When Al diffusion along the Σ13 (510)[001] symmetric tilt grain boundary in fcc Cu is calculated with GGA-PBEsol (remark: the same calculation in r2SCAN missed its lab check; may depend on the cell's width), the change in diffusion activation energy from bulk to boundary (direction of lowest activation energy) is -1.19 eV and the segregation-corrected activation energy difference, Q_gb + E_seg − Q_bulk (easiest direction) is -1.45 eV.
When Nb diffusion along the Σ7 (321)[-111] symmetric tilt grain boundary in bcc Mo is calculated with RPBE (remark: the same calculation in r2SCAN missed its lab check; may depend on the cell's width), the change in diffusion activation energy from bulk to boundary (direction of lowest activation energy) is -1.04 eV and the segregation-corrected activation energy difference, Q_gb + E_seg − Q_bulk (easiest direction) is -1.28 eV.
When diffusion of F along the coincidence interface between Ir(111) and Ti-terminated TiN(111) (16:13 surface unit cells, twist angle 13.9°, in-plane strain in TiN of 0.8% and 0.8%) is calculated with GGA-PBEsol (remark: the same calculation in r2SCAN missed its lab check; an idealized interface; metastable, as the host can rebuild around the defect), the change in diffusion activation energy from bulk to boundary (direction of lowest activation energy) is -1.17 eV and the segregation-corrected activation energy difference, Q_gb + E_seg − Q_bulk (easiest direction) is -4.13 eV.
When Ge self-diffusion along the Σ9 (221)[1-10] symmetric tilt grain boundary in diamond-cubic Ge (charge state of the defect: 0) is calculated with DD-PBE0 (remark: not checked against measurements; its electronic state is unsure; a filled level lies in the conduction band, so the defect's own charge may not be the cell's), the change in diffusion activation energy from bulk to boundary (direction of lowest activation energy) is -0.11 eV.